Simulation summary

With r2SCAN+rVV10, we obtain for Zn₂NF (#122) a theoretical density of 5.23 g/cm³, an energy relative to the most stable decomposition products of 21 meV/atom and an energy of cohesion of 3.27 eV/atom.
Calculations on Ba₂Zn₂As₂O (#12) with r2SCAN meta-GGA yield a theoretical density of 5.95 g/cm³, an energy relative to the most stable decomposition products of -17 meV/atom and an energy of cohesion of 3.63 eV/atom.